DFT results

compound & system & functional & remark & stable charge across the gap of amorphous InGaZnO4 [e] \\
\hline
oxygen vacancy with incorporated fluorine near the interface of amorphous SiO$_2$ on amorphous InGaZnO$_4$, model 2 & distance from interface 2 into the amorphous SiO$_2$: 5.7 Å & HISS & one site in one model; shallow levels aren't counted & 1 \\